* A-type Y2O3 (space group P-3m1): r2SCAN conduction-band effective mass 0.79 m_0